First-principles data

- wurtzite GaN (P63mc), N on Ga's site, charge +3, spin 1/2, about Cs symmetry, nucleus: Ga with 4 N at 1.94 to 1.96 Å, 3.49 Å from the atom with the most spin: HSE06 ⁶⁹Ga quadrupole coupling constant 4.22 MHz, η_EFG 0.72, Voronoi spin population of the atom -0.002 electrons, p-orbital spin population in the atom's PAW sphere -0.001 electrons